DFT results

mitrofanovite Pt₃Te₄, point defect Se(Te) (site 2 of 2), 1/16 substitution | r2SCAN+D3(BJ) | substitution energy: 0.11 eV